First-principles data

| formula | space group | case | functional | remark | result |
|---|---|---|---|---|---|
| SrCaGeO₄ | Cmcm | - | HSE06 | - | theoretical bandgap energy 4.81 eV |
| NbRh (010) | P2₁/m | film thickness 11.4 Å | MACE-MPA-0 (machine-learned potential) | - | γ_surf 2.05 J/m^2 |
| Ir4Al | - | (100) film, about 9 Å thick ({310} on the underlying cubic axes), with Pt for the outermost Ir | PBEsol | - | mean nearest-neighbour distance 2.607 angstrom; vertical distance between the top and bottom atoms 8.218 angstrom; separation between a replacement atom and the closest atom in the rest of the thin film 2.545 angstrom |
| MgZnS2 | Pna21 | Se substituting for S (site 2 of 2), 1 in 16 | LDA | doubtful: it includes the strain energy of another functional's geometry | energy of substitution 0.61 eV |
| ScSbTe3 | Pnma | (010) surface, 4.2 Å film | r2SCAN | - | γ_surf 0.28 J/m^2 |
| LaB₂C | R3̄m | - | TASK | - | density of states within about 0.4 eV of the Fermi energy 0.245 states/eV per atom |
| MnAu4Ag | P4/mmm | (101) surface, 12.5 Å film | r2SCAN | not the ground state | magnetic moment 0.76 Bohr magnetons per atom |
| Na₃Ca₂TaO₆ (001) | Fddd | film thickness 4.9 Å | HSE06 | - | γ_surf 1.08 J/m^2 |